Within r²SCAN on r²SCAN+rVV10 geometries, a (001)-oriented freestanding β-Ga2O3 (C2/m) film 6 cation layers thick (indexed on a 12.2 × 3.0 × 5.8 Å cell, 2×1 cell, with 1 × (3 O replaced by 2 N) on each face per 37 Å² cell) (remark: not checked against measurements) is found to have a surface energy (mean of both faces, relative to the crystal and free NH3 and H2O at 0 K) of 2.98 J m-2, an energy relative to the bulk β (C2/m) phase and free NH3 and H2O at 0 K of 578.3 meV per cation, a total energy change from the clean film per replacement of 3 O by 2 N, with NH3 uptake and H2O release (exothermic if negative) of 3.188 eV and a vacuum-level difference ΔE_vac between the two sides (absolute value) of 0.00 eV. a (10-10)-cut slab of B4 (wurtzite, P63mc) AlN with 6 cationic layers and vacuum on both sides (2×1 surface unit cell, area 31 Å², NH3 adsorbed on both sides, 2 on each) was studied in LDA on r²SCAN+rVV10 geometries (remark: not checked against measurements), where its surface energy (mean of both faces, relative to the crystal and free NH3 at 0 K) equals -0.23 J m-2, its E_rel (refs. bulk P63mc WZ and free NH3, 0 K) equals -37.2 meV per cation and its average adsorption energy E_ads per NH3 molecule, referenced to the clean slab (negative if favourable) equals -2.594 eV. Within r²SCAN+rVV10, a vacuum-separated ZrO2 (100) slab containing 6 cation planes and constructed from the non-centrosymmetric orthorhombic structure (space group Pca2_1) (polar axis: c, adsorbed HF: 1 per face, cell area: 26 Å²) (remark: not checked against measurements) is found to have a surface energy (mean of both faces, relative to the crystal and free HF at 0 K) of 0.22 J m-2, a formation energy relative to monoclinic P21/c bulk and gas-phase HF at 0 K of 93.8 meV per cation, a total energy of the corresponding bulk phase relative to the bulk m-phase (P21/c) of 34.8 meV per cation and an average adsorption energy E_ads per HF molecule, referenced to the clean slab (negative if favourable) of -2.482 eV. Within PBEsol on r²SCAN+rVV10 geometries, a free-standing (111) slab of cubic (Fm-3m) HfO2 with 5 cation layers (in-plane lattice relaxed, with areas as cut, bare, held to its symmetry) (remark: not checked against measurements; keeps its phase only while its symmetry is held) is found to have a surface energy (mean of both faces) of 0.91 J m-2, an energy with respect to the bulk monoclinic (P21/c) phase of 452.5 meV per cation and a vacuum-level difference ΔE_vac between the two sides (absolute value) of 0.00 eV. Within r²SCAN+rVV10, an unsupported 6-cation-layer slab model of the rutile (P42/mnm) TiO2 (100) surface (2×2 surface unit cell, area 54 Å², H2O adsorbed on both sides, 5 on each) (remark: this method missed its lab check) is found to have a surface energy (mean of both faces, relative to the crystal and free H2O at 0 K) of -0.47 J m-2 and an average adsorption energy E_ads per H2O molecule, referenced to the clean slab (negative if favourable) of -1.103 eV. Within r²SCAN+rVV10//rev-vdW-DF2, a Ni2Al3(01-12) slab (space group P-3m1, no. 164) (axes: 4.0 × 4.0 × 4.9 Å) (remark: not checked against measurements) is found to have a surface energy of 2.22 J m-2. a free-standing (0001) film of 10 cation layers cut from layered hexagonal (P63/mmc) GaN (indices defined for lattice constants 3.3, 3.3, 4.7 Å, nothing adsorbed) was studied in LDA on r²SCAN+rVV10 geometries (remark: not checked against measurements), where its surface energy (mean of both faces) equals 0.53 J m-2, its total energy with respect to the bulk wurtzite structure (space group P63mc) equals 549.4 meV per cation, its energy of the crystal that it was cut from relative to the bulk wurtzite (P63mc) phase equals 486.9 meV per cation and its vacuum-level difference ΔE_vac between the two sides (absolute value) equals 0.00 eV. Within LDA on r²SCAN+rVV10 geometries, a free-standing (011) film of 8 cation layers cut from polar orthorhombic (Pca21) Hf0.5Zr0.5O2 (polar axis c, Hf and Zr in alternate planes, in-plane lattice relaxed, with areas as cut, with 1 × (OH⁻ added on the positive face and H⁺ added on the negative face) per 37 Å² cell) (remark: not checked against measurements) is found to have a surface energy (mean of both faces, relative to the crystal and free H2O at 0 K) of 1.18 J m-2, a formation energy relative to monoclinic P21/c bulk and gas-phase H2O at 0 K of 388.5 meV per cation and a total energy of the corresponding bulk phase relative to the bulk m-phase (P21/c) of 43.3 meV per cation. Within rev-vdW-DF2, an Al3Ta(1 0 1) slab (space group I4/mmm, no. 139) (outer planes as cut: Al/Al/Ta/Al at depths of 0.0/0.9/1.8/2.6 Å, axes: 3.8 × 3.8 × 8.6 Å) (remark: not checked against measurements) is found to have a surface energy (at mid-range chemical potentials) of 1.97 J m-2, a surface energy (Al-poor limit) of 2.05 J m-2 and a surface energy (Al-rich limit) of 1.89 J m-2. Within LDA on r²SCAN+rVV10 geometries, a freestanding (110) film of cubic-phase CeO2 (fluorite, space group Fm-3m) with a thickness of 4 cation layers (unpassivated) (remark: not checked against measurements) is found to have a surface energy (mean of both faces) of 1.31 J m-2, an energy relative to the bulk cubic (fluorite, Fm-3m) phase of 849.2 meV per cation and a vacuum-level difference ΔE_vac between the two sides (absolute value) of 0.00 eV. an IrSi(1 0 2) slab (space group Pnma, no. 62) (outer planes as cut: Ir/Si/Ir/Si at depths of 0.0/0.6/0.9/1.0 Å, axes: 5.6 × 3.3 × 6.3 Å) was studied in r²SCAN+rVV10//rev-vdW-DF2 (remark: not checked against measurements), where its surface energy equals 2.72 J m-2. a NiSi2(2 2 1) slab (fluorite structure, unreconstructed, terrace ending in a whole Si-Ni-Si layer, vicinal to (111), third lowest-energy edge termination in PBEsol at midway chemical potentials, whose least coordinated atom is Si with 4 neighbours, with 1 more Si atom per period than the crystal and its terraces would have) was studied in RPBE on rescaled PBEsol geometries (remark: not checked against measurements), where its surface energy (chemical potentials midway between the pure elements' limits) equals 1.17 J m-2. a RhSi(1 0 2) slab (space group Pnma, no. 62) (outer planes as cut: Si/Rh/Rh/Si at depths of 0.0/0.6/1.1/1.7 Å, axes: 5.6 × 3.1 × 6.4 Å) was studied in RPBE//rev-vdW-DF2 (remark: not checked against measurements), where its surface energy equals 2.15 J m-2. Within LDA on r²SCAN+rVV10 geometries, a free-standing (110) film of 3 cation layers cut from α-PbO2-type (Pbcn) GeO2 (indexed on a 4.3 × 5.3 × 4.8 Å cell, bare) (remark: not checked against measurements) is found to have a surface energy (mean of both faces) of 1.52 J m-2, a total energy minus that of the bulk rutile (P42/mnm) phase of 607.7 meV per cation, an energy of the parent bulk crystal relative to bulk rutile (P42/mnm) of 91.3 meV per cation and a vacuum-level difference ΔE_vac between the two sides (absolute value) of 0.00 eV. Within LDA on r²SCAN+rVV10 geometries, a theta-Al2O3 (001) slab model (space group C2/m, 6 cation layers, no substrate) (11.8 × 2.9 × 5.6 Å cell setting, 2×1 lateral supercell, uptake of 2 NH3 per 34 Å² of each surface) (remark: not checked against measurements) is found to have a surface energy (mean of both faces, relative to the crystal and free NH3 at 0 K) of 0.15 J m-2, an excess energy over the bulk corundum-type α phase (space group R-3c) and isolated NH3 at 0 K of 155.4 meV per cation, an energy of the crystal that it was cut from relative to the bulk α (corundum, R-3c) phase of 127.8 meV per cation and an average adsorption energy E_ads per NH3 molecule, referenced to the clean slab (negative if favourable) of -2.650 eV. Within RPBE//rev-vdW-DF2, a PtSi(2 0 1) slab (space group Pnma, no. 62) (outer planes as cut: Si/Si/Pt/PtSi at depths of 0.0/0.3/0.6/0.9 Å, axes: 5.7 × 3.6 × 6.0 Å) (remark: not checked against measurements) is found to have a surface energy (at mid-range chemical potentials) of 1.35 J m-2.